{"formula": "orthorhombic CuGeO3", "sg": "Pmma", "case": "Cl substituting for O (3-fold site), 1 in 24", "xc": "rVV10", "remark": "not the ground state", "net spin moment of the cell [μB]": 7, "largest spin moment on one atom [μB]": 0.624}